{"compound": "CuGa2Se3Br", "space_group": "Cm", "method": "r2SCAN+rVV10", "formation energy [eV atom⁻¹]": -0.65}
{"compound": "triclinic Mn3(TeO3)4", "space_group": "P-1", "method": "r2SCAN+U", "formation energy [eV atom⁻¹]": -1.45}
{"compound": "fcc Fe", "space_group": "Fm-3m", "method": "r2SCAN meta-GGA", "formation energy [eV atom⁻¹]": 0.10}
{"compound": "tetragonal Cs4CoS4", "space_group": "P-421c", "method": "r2SCAN meta-GGA", "formation energy [eV atom⁻¹]": -0.97}
{"compound": "monoclinic MoO2", "method": "r2SCAN+rVV10", "formation energy [eV atom⁻¹]": -2.16, "expt.": "formation enthalpy = -2.035 eV/atom (298 K)"}
{"compound": "orthorhombic Be4MoO3N2", "space_group": "Pmn21", "method": "r2SCAN meta-GGA", "formation energy [eV atom⁻¹]": -2.07}
{"compound": "K3CoF6", "space_group": "P-1", "method": "r2SCAN+U", "formation energy [eV atom⁻¹]": -2.75}
{"compound": "rhombohedral VSbO3", "space_group": "R-3", "method": "r2SCAN meta-GGA", "formation energy [eV atom⁻¹]": -2.04}